First-principles data

When a Si-on-Ga substitution next to the Ga vacancy in cubic GaP (in its lowest form at each charge) is calculated with r2SCAN meta-GGA (remark: the spin is unsure; not checked against measurements), the Ω_rel at q = 0 is -13.3 Å3, the lowest (most negative or least positive) strain derivative of the formation energy among defect orientations, (001) biaxial tension, q = 0 is 50 meV/%, the biaxial strain coefficient of the defect formation energy ((001) plane, tensile positive), highest value over all orientations, charge state 0 is 101 meV/%, the lowest slope of formation energy vs. tensile strain among defect orientations, uniaxial stress along [110], charge 0 is -8 meV/% and the strain sensitivity of the defect formation energy under [110] uniaxial tensile stress, signed maximum over orientations (q = 0) is 66 meV/%.
We ran HSE06 ΔSCF on r2SCAN+rVV10 geometries on an O atom (in C9H21O3Ti; bonded to C and Ti, and to Hf of the surface; one of 2 alike) of the adsorbed product of the step O-H* + Ti(OiPr)4 → O-Ti(OiPr)3* + iPrOH on hydroxylated monoclinic HfO2(-111), with 2.3 terminal OH and 2.3 bridging OH per nm² (coverage 0.76 per nm²) (remark: not checked against measurements; the product may have lower forms) and found that its O 1s binding energy shift referenced to the O bonded to C and Ti in gas-phase TTIP is 0.15 eV.
When a P-on-Si substitution next to an O interstitial in beta-Si3N4 (net spin 0 μB at charge +1 and 1 μB at charge 0, in a metastable form at charge 0) is calculated with HISS (remark: the pair isn't bound at some charges), the generalized coordinate change ΔQ, charge states +1/0 is 1.98 amu^½ Å and the largest atom displacement on changing charge state, +1/0 is 0.23 Å.
When a Li-on-Ga substitution next to a Sn-on-Ga substitution in wurtzite GaN (in its lowest form at each charge) is calculated with HSE06 hybrid DFT (remark: not checked against measurements), the transition level ε(0/−1) measured from the VBM is 0.86 eV, the dε(0/-1)/dP, referenced to the VBM is -7 meV/GPa and the pressure coefficient of the (0/-1) transition level relative to the conduction band, as depth below the CBM is 45 meV/GPa.
We ran rev-vdW-DF2//r2SCAN+rVV10 on the reaction AlMe3 → AlMe2* + Me* (dissociative adsorption) on uncovered Ni(111) surface (0.83 nm² cell) (remark: not checked against measurements) and found that its adsorption energy before reaction (negative if bound) is -1.44 eV and its reaction energy relative to the separated reactants is -1.80 eV.
We ran LC-ωPBE-D3(BJ)/SMD//B3LYP-D4 on the aqueous cleavage of the Si-O bond of Si(OH)3-OSi(CH3)3 (a cluster model of a silylated oxide or low-k film) by F⁻ (3 further explicit waters, etchant at 1 mol/L, associative path) (remark: this method missed its lab check; the change with temperature is unreliable) and found that its log10 of the per-bond transition state theory rate in s⁻¹ at 80 °C in 1 M etchant is -1.8.
We ran harmonic transition-state theory on optB88-vdW//rev-vdW-DF2 on the reaction Ru(chd)(CO)3* + O* → Ru(CO)3* + cyclo[CH(O)CH2CH2CHCHCH]* on Ru(10-15) (chd: 1,3-cyclohexadiene) (remark: the same calculation in rev-vdW-DF2 missed its lab check on barriers; the barrier may be far too high, as the path may not begin at the reactant's lowest pose; only an estimate, as no saddle converged) and found that its log10 of the forward rate coefficient in s⁻¹ per surface site at 200 °C, for unit coverages of the reactants is -15.4, its log10 of the forward rate coefficient in s⁻¹ per surface site at 300 °C, for unit coverages of the reactants is -10.1 and its log10 of the forward rate coefficient in s⁻¹ per surface site at 400 °C, for unit coverages of the reactants is -6.4.
We ran HSE06 (partly with r2SCAN force constants) + T-matrix and Boltzmann transport on Ba on Ga's site in beta-Ga2O3 (C2/m) (tetrahedral Ga site, charge -1, no free-carrier scattering, 1e20 defects/cm³) (remark: the same calculation in r2SCAN missed its lab check on dopants that give free carriers) and found that its mean phonon-defect scattering rate at 1.5 THz (mass perturbation only) is 0.49 ns⁻¹, its mean phonon-defect scattering rate at 2 THz (mass perturbation only) is 2.5 ns⁻¹, its mean phonon-defect scattering rate at 3 THz (mass perturbation only) is 28 ns⁻¹, its mean phonon-defect scattering rate at 4 THz (mass perturbation only) is 34 ns⁻¹ and its mean phonon-defect scattering rate at 6 THz (mass perturbation only) is 22 ns⁻¹.
We ran r2SCAN on HSE06 geometries on substitutional Cd in Ge-I (at the measured lattice, charge -1, spin 1/2, about Cs symmetry, nucleus: Ge with 4 Ge at 2.43 to 2.46 Å, 6.28 Å from the atom with the most spin) (remark: probably depends on the cell's size; sensitive to the k-mesh; the isotropic part lacks core polarization) and found that its isotropic hyperfine coupling A_iso of the ⁷³Ge nucleus is -2.20 MHz and its anisotropic ⁷³Ge hyperfine coupling constant b (A∥ = a + 2b) is -0.98 MHz.
We ran RPBE on r2SCAN geometries on Pt on Ta's site in amorphous Ta50C25N25 (mean over sites) (remark: not checked against measurements; a learned potential made the glass; some hops differ from the host atom's; sites were chosen for an easy hop of the host's atom) and found that its binding energy with an adjacent tantalum vacancy, positive when binding is favorable is -0.35 eV.
When CH3OH* → CH3O* + H* on the Si/Ti-terminated C54-TiSi2(131) surface (lattice parameters a < b < c) is calculated with r2SCAN+rVV10//rev-vdW-DF2 (remark: not checked against measurements), the reaction energy with each species adsorbed separately is -0.66 eV.
When a single Ta adatom on Cu(111) under 1.5% of biaxial tension is calculated with r2SCAN+rVV10, the nearest-neighbor Cu distance at the lowest-energy site is 2.42 Å, the Δz from the clean surface's topmost atom, at the most stable binding site is 1.79 Å, the Bader charge at the preferred adsorption site is 0.65 e and the absolute value of the Hirshfeld-projected spin moment on the adatom, most stable site is 2.00 μ_B.
We ran DFT (PBEsol) on wurtzite GaN with Zn on 8.33% of the cation sites and Ti on 8.33% of the cation sites ((0001) film at -2% biaxial strain, one quasi-random Ga40Zn4Ti4N48 cell, uniform polarization reversal through the layered hexagonal structure) (remark: the same calculation in r2SCAN+rVV10 missed its lab check; real films switch at far lower fields) and found that its Ec,int from the path's maximum slope, forward direction is 43.4 MV/cm and its backward intrinsic coercive field (maximum-slope estimate from the switching path) is 42.2 MV/cm.
We ran DFT (PBEsol) on the band of the wag of CH2 bonded to two C (one mode per cell) at the reacting site before the step O-H* + O-Si(nPr)Cl2* → (O)2Si(nPr)Cl* + HCl (earlier: Si(nPr)Cl3 binds at O-H and loses Cl as HCl) on amorphous SiO2 with 4.1 OH per nm² (1.5 nm² cell) (remark: not checked against measurements; one small patch, and a learned potential made the glass; rough, from few k-points) and found that its absolute IR intensity A per cell (E ∥ surface, both directions summed) is 8.6 km/mol.
We ran r2SCAN meta-GGA on an N vacancy with added OH near the interface of Al2O3 on GaN(0001) (1.5 Å into the GaN from interface 1, the Ga face, (0001), of GaN against Al2O3) (remark: one site in one model; the passivant doesn't stay bonded at the defect; not checked against measurements) and found that its binding energy with respect to a gas-phase OH radical, positive when bound, with charge q = 0 before and after is 4.91 eV.
When the reaction Mo(CH2CHCH2)Cp(CO)2* → Mo(CH2CHCH2)Cp(CO)* + CO* on Mo(321) precovered with 10.8 O per nm² (1.67 nm² cell) is calculated with rev-vdW-DF2 (remark: this method missed its lab check on clean surfaces' barriers; an adsorbed state may be short-lived; it may split as it lands; the barrier may be far too high, as the path may not begin at the reactant's lowest pose; the saddle has no imaginary mode on a rigid slab), the activation energy (Ea) relative to the adsorbed reactant state is 1.35 eV.